DFT results

anatase titanium dioxide / r²SCAN / shear modulus (Hill average): 61.95 GPa / Young's modulus (Hill average): 168.4 GPa / elastic constant C11: 365.0 GPa / elastic constant C12: 158.5 GPa / elastic constant C13: 153.4 GPa / elastic constant C33: 210.6 GPa; vs experiment: TiO2 (rutile, P42/mnm): shear modulus = 113.1 GPa; TiO2 (tetragonal): Young's modulus = 280 GPa
InAl3N4 (space group P3m1), neutral N vacancy (site 1 of 8), 48-atom cell, from the pure elements / PET-OMat-S (machine-learned potential) / defect formation energy: 3.60 eV
Th2SbO2I (space group No. 99) / GGA-PBEsol / lattice constant a: 4.129 Å / lattice constant c: 7.531 Å
NbCo2Al (110) surface (space group No. 123), d_slab = 5.9 Å / GGA-PBEsol / work function: 4.38 eV
In2AlP2As (11-20) surface (space group No. 156), d_slab = 6.2 Å / HSEsol / ionization energy: 5.81 eV
SnSi5 (space group P3m1) / PBE0 (remark: doubtful: the step to a band edge, which was taken from another method's bands, may not hold here) / computed band gap: 1.24 eV
ScTaFe (110) surface (space group No. 69), d_slab = 9.0 Å / GGA-PBE (remark: doubtful: it includes the strain energy of another functional's geometry) / surface energy: 2.12 J/m2
LaB6 (space group Pm-3m) / r²SCAN / lattice constant a: 4.152 Å; vs experiment: a = 4.16 Å (CaB6 type (D21))